LAK with a full core hole on r²SCAN geometries gives an O atom (neighbours Ga at 1.88 Å (which has 4 O), Ga at 2.00 Å (3 O), Zn at 2.08 Å (4 O), Zn at 2.30 Å (4 O); 2.47 Å from the defect) at an O vacancy (charge 0; the missing O was bonded to 2 Ga and 2 Zn; nearest metals Ga at 1.5 Å, Zn at 1.8 Å, Zn at 1.9 Å, Ga at 2.4 Å and Zn at 3.5 Å) in InGaZnO4 (amorphous, quench rate = 3 K/ps) (1 eV smearing, energy calibration from the experimental ZnO peak position) (remark: not checked against measurements; a learned potential made the glass) a peak cross-section of the O K-edge absorption (the only peak) of 1.27 Mb.
LAK with a full core hole on r²SCAN geometries gives an O atom (neighbours Ga at 1.91 Å (which has 4 O), Zn at 2.04 Å (4 O), In at 2.14 Å (5 O), In at 2.21 Å (6 O); 3.8 Å from the defect) at an O vacancy (charge +2; the missing O was bonded to 2 In, 1 Ga and 1 Zn; nearest metals Ga at 2.3 Å, In at 2.3 Å, In at 2.5 Å, Zn at 2.7 Å and In at 3.6 Å) in a-In–Ga–Zn–O with cation ratio In:Ga:Zn = 4:1:1 (1 eV smearing, energy calibration from the experimental ZnO peak position) (remark: not checked against measurements; a learned potential made the glass; includes a lasting rearrangement of the glass) a peak cross-section of the O K-edge absorption (1st of 3 peaks) of 1.19 Mb, a peak cross-section of the O K-edge absorption (2nd of 3 peaks) of 0.61 Mb and a peak cross-section of the O K-edge absorption (3rd of 3 peaks) of 0.47 Mb.
r²SCAN with a full core hole gives an O atom (neighbours Ga at 1.93 Å (which has 5 O), In at 2.02 Å (5 O), In at 2.13 Å (6 O)) in amorphous In-Ga mixed oxide with a molar In-to-Ga ratio of 1:1 (quenched structure 3, no defects, broadening of 1 eV, energy axis shifted so the ZnO peak matches experiment) (remark: not checked against measurements; a learned potential made the glass) a peak cross-section of the O K-edge absorption (1st of 4 peaks) of 0.96 Mb, a peak cross-section of the O K-edge absorption (2nd of 4 peaks) of 0.79 Mb, a peak cross-section of the O K-edge absorption (3rd of 4 peaks) of 0.72 Mb and a peak cross-section of the O K-edge absorption (4th of 4 peaks) of 0.46 Mb.
r²SCAN with a full core hole predicts that an O atom (neighbours Ga at 1.85 Å (which has 5 O), In at 2.08 Å (6 O), In at 2.13 Å (6 O)) in a-In–Ga–Zn–O with cation ratio In:Ga:Zn = 2:1:1 (quenched structure 2, no defects, broadening of 1 eV, energy axis shifted so the ZnO peak matches experiment) (remark: not checked against measurements; a learned potential made the glass) has a peak cross-section of the O K-edge absorption (1st of 3 peaks) of 1.10 Mb, a peak cross-section of the O K-edge absorption (2nd of 3 peaks) of 0.79 Mb and a peak cross-section of the O K-edge absorption (3rd of 3 peaks) of 0.81 Mb.
r²SCAN with half a core hole gives an O atom (neighbours Zn at 1.89 Å (which has 4 O), Zn at 1.96 Å (4 O), In at 2.05 Å (6 O)) in amorphous In-Ga-Zn oxide (In:Ga:Zn = 1:3:6) (defect-free, quenched sample 4, 1 eV broadening, energy scale calibrated to ZnO's measured peak) (remark: not checked against measurements; a learned potential made the glass) a peak cross-section of the O K-edge absorption (1st of 2 peaks) of 0.85 Mb and a peak cross-section of the O K-edge absorption (2nd of 2 peaks) of 1.12 Mb.
r²SCAN with half a core hole predicts that an O atom (neighbours Zn at 1.99 Å (which has 4 O), In at 2.05 Å (4 O), In at 2.12 Å (5 O), Zn at 2.12 Å (4 O); 3.0 Å from the defect) at an O vacancy (charge 0; the missing O was bonded to 1 In, 1 Ga and 1 Zn; nearest metals Ga at 1.6 Å, Zn at 1.6 Å, In at 2.0 Å, In at 3.5 Å and Ga at 3.6 Å) in a-In–Ga–Zn–O with cation ratio In:Ga:Zn = 2:1:2 (1 eV smearing, energy calibration from the experimental ZnO peak position) (remark: not checked against measurements; a learned potential made the glass) has a peak cross-section of the O K-edge absorption (1st of 3 peaks) of 0.83 Mb, a peak cross-section of the O K-edge absorption (2nd of 3 peaks) of 0.85 Mb and a peak cross-section of the O K-edge absorption (3rd of 3 peaks) of 0.77 Mb.
LAK with a full core hole on r²SCAN geometries predicts that an O atom (neighbours In at 2.08 Å (which has 5 O), In at 2.20 Å (6 O), In at 2.29 Å (5 O), In at 2.33 Å (6 O)) in amorphous In2O3 (defect-free, quenched sample 1, rearranged to a lower form, 1 eV broadening, energy scale calibrated to ZnO's measured peak) (remark: not checked against measurements; a learned potential made the glass) has a peak cross-section of the O K-edge absorption (1st of 3 peaks) of 1.24 Mb, a peak cross-section of the O K-edge absorption (2nd of 3 peaks) of 0.70 Mb and a peak cross-section of the O K-edge absorption (3rd of 3 peaks) of 0.34 Mb.
r²SCAN with a full core hole predicts that an O atom (neighbours Ga at 1.91 Å (which has 5 O), Zn at 1.98 Å (4 O), Zn at 2.06 Å (5 O), In at 2.08 Å (6 O); 3.38 Å from the defect) at an O vacancy (charge 0; the missing O was bonded to 2 In and 1 Zn; nearest metals In at 1.7 Å, Zn at 1.8 Å, In at 1.9 Å, In at 3.3 Å and Zn at 3.3 Å) in a-In–Ga–Zn–O with cation ratio In:Ga:Zn = 3:1:1 (1 eV smearing, energy calibration from the experimental ZnO peak position) (remark: not checked against measurements; a learned potential made the glass; it may ionize in a larger cell; includes a lasting rearrangement of the glass) has a peak cross-section of the O K-edge absorption (1st of 2 peaks) of 1.18 Mb and a peak cross-section of the O K-edge absorption (2nd of 2 peaks) of 0.98 Mb.
r²SCAN with half a core hole gives an O atom (neighbours Zn at 1.92 Å (which has 4 O), Zn at 2.09 Å (4 O), In at 2.25 Å (6 O), In at 2.36 Å (6 O)) in amorphous In-Zn mixed oxide with a molar In-to-Zn ratio of 1:1 (quenched structure 1, no defects, broadening of 1 eV, energy axis shifted so the ZnO peak matches experiment) (remark: not checked against measurements; a learned potential made the glass) a peak cross-section of the O K-edge absorption (1st of 3 peaks) of 1.10 Mb, a peak cross-section of the O K-edge absorption (2nd of 3 peaks) of 0.82 Mb and a peak cross-section of the O K-edge absorption (3rd of 3 peaks) of 0.45 Mb.
LAK with a full core hole on r²SCAN geometries predicts that an O atom (neighbours Zn at 1.95 Å (which has 4 O), Zn at 1.98 Å (4 O), In at 2.08 Å (6 O), In at 2.08 Å (6 O)) in amorphous In-Zn mixed oxide with a molar In-to-Zn ratio of 1:3 (quenched structure 3, no defects, broadening of 1 eV, energy axis shifted so the ZnO peak matches experiment) (remark: not checked against measurements; a learned potential made the glass) has a peak cross-section of the O K-edge absorption (the only peak) of 1.23 Mb.
LAK with a full core hole on r²SCAN geometries gives an O atom (neighbours Ga at 1.88 Å (which has 4 O), In at 2.16 Å (6 O), In at 2.25 Å (5 O), In at 2.25 Å (6 O)) in amorphous In-Ga mixed oxide with a molar In-to-Ga ratio of 3:1 (quenched structure 3, no defects, broadening of 1 eV, energy axis shifted so the ZnO peak matches experiment) (remark: not checked against measurements; a learned potential made the glass) a peak cross-section of the O K-edge absorption (1st of 3 peaks) of 0.89 Mb, a peak cross-section of the O K-edge absorption (2nd of 3 peaks) of 1.11 Mb and a peak cross-section of the O K-edge absorption (3rd of 3 peaks) of 0.38 Mb.
r²SCAN with a full core hole gives an O atom (of a hydroxyl; neighbours In at 2.12 Å (which has 6 O), In at 2.31 Å (6 O); H at 0.967 Å; 0.97 Å from the defect) at interstitial H (charge +1; as a hydroxyl; nearest metals In at 2.7 Å, Ga at 2.9 Å, In at 2.9 Å, Ga at 3.2 Å and Ga at 3.3 Å) in a-In–Ga–Zn–O with cation ratio In:Ga:Zn = 1:2:1 (1 eV smearing, energy calibration from the experimental ZnO peak position) (remark: not checked against measurements; a learned potential made the glass; includes a lasting rearrangement of the glass) a peak cross-section of the O K-edge absorption (1st of 2 peaks) of 1.22 Mb and a peak cross-section of the O K-edge absorption (2nd of 2 peaks) of 0.60 Mb.
LAK with a full core hole on r²SCAN geometries predicts that an O atom (neighbours Zn at 1.98 Å (which has 4 O), Zn at 1.99 Å (5 O), In at 2.13 Å (5 O), In at 2.14 Å (5 O)) in a-In–Ga–Zn–O with cation ratio In:Ga:Zn = 10:1:1 (quenched structure 4, no defects, broadening of 1 eV, energy axis shifted so the ZnO peak matches experiment) (remark: not checked against measurements; a learned potential made the glass) has a peak cross-section of the O K-edge absorption (1st of 3 peaks) of 1.04 Mb, a peak cross-section of the O K-edge absorption (2nd of 3 peaks) of 0.52 Mb and a peak cross-section of the O K-edge absorption (3rd of 3 peaks) of 0.64 Mb.
r²SCAN with half a core hole gives an O atom (neighbours Ga at 1.84 Å (which has 5 O), Zn at 1.91 Å (4 O), Zn at 1.97 Å (4 O)) in a-In–Ga–Zn–O with cation ratio In:Ga:Zn = 1:1:2 (quenched structure 3, no defects, broadening of 1 eV, energy axis shifted so the ZnO peak matches experiment) (remark: not checked against measurements; a learned potential made the glass) a peak cross-section of the O K-edge absorption (1st of 4 peaks) of 1.07 Mb, a peak cross-section of the O K-edge absorption (2nd of 4 peaks) of 0.91 Mb, a peak cross-section of the O K-edge absorption (3rd of 4 peaks) of 0.78 Mb and a peak cross-section of the O K-edge absorption (4th of 4 peaks) of 0.48 Mb.
r²SCAN with a full core hole gives an O atom (neighbours Zn at 1.89 Å (which has 4 O), Zn at 2.02 Å (4 O), In at 2.04 Å (5 O), Zn at 2.14 Å (4 O)) in a-In–Ga–Zn–O with cation ratio In:Ga:Zn = 4:2:3 (quenched structure 4, no defects, broadening of 1 eV, energy axis shifted so the ZnO peak matches experiment) (remark: not checked against measurements; a learned potential made the glass) a peak cross-section of the O K-edge absorption (1st of 3 peaks) of 0.84 Mb, a peak cross-section of the O K-edge absorption (2nd of 3 peaks) of 0.91 Mb and a peak cross-section of the O K-edge absorption (3rd of 3 peaks) of 0.58 Mb.
r²SCAN with a full core hole gives an O atom (neighbours In at 2.08 Å (which has 5 O), In at 2.16 Å (6 O), In at 2.19 Å (5 O), In at 2.33 Å (6 O); 2.54 Å from the defect) at an O vacancy (charge 0; the missing O was bonded to 3 In and 1 Zn; nearest metals Zn at 1.6 Å, In at 2.0 Å, In at 2.2 Å, In at 2.4 Å and In at 3.6 Å) in amorphous In-Ga-Zn oxide (In:Ga:Zn = 5:1:3) (1 eV broadening, energy scale calibrated to ZnO's measured peak) (remark: not checked against measurements; a learned potential made the glass; it may ionize in a larger cell) a peak cross-section of the O K-edge absorption (1st of 3 peaks) of 0.93 Mb, a peak cross-section of the O K-edge absorption (2nd of 3 peaks) of 0.72 Mb and a peak cross-section of the O K-edge absorption (3rd of 3 peaks) of 0.61 Mb.
LAK with a full core hole on r²SCAN geometries predicts that an O atom (neighbours Ga at 1.88 Å (which has 4 O), Ga at 1.89 Å (4 O), Ga at 1.95 Å (5 O); 1.97 Å from the defect) at an O vacancy (charge +2; the missing O was bonded to 2 Ga; nearest metals Ga at 2.4 Å, Ga at 2.7 Å, Ga at 3.0 Å, Ga at 3.3 Å and Ga at 3.5 Å) in Ga2O3 in the amorphous phase (1 eV smearing, energy calibration from the experimental ZnO peak position) (remark: not checked against measurements; a learned potential made the glass) has a peak cross-section of the O K-edge absorption (1st of 3 peaks) of 1.60 Mb, a peak cross-section of the O K-edge absorption (2nd of 3 peaks) of 0.67 Mb and a peak cross-section of the O K-edge absorption (3rd of 3 peaks) of 0.66 Mb.
LAK with a full core hole on r²SCAN geometries gives an O atom (neighbours Ga at 1.84 Å (which has 4 O), Ga at 1.85 Å (4 O), Zn at 1.97 Å (4 O)) in a-In–Ga–Zn–O with cation ratio In:Ga:Zn = 1:3:2 (quenched structure 2, no defects, broadening of 1 eV, energy axis shifted so the ZnO peak matches experiment) (remark: not checked against measurements; a learned potential made the glass) a peak cross-section of the O K-edge absorption (1st of 2 peaks) of 1.43 Mb and a peak cross-section of the O K-edge absorption (2nd of 2 peaks) of 0.85 Mb.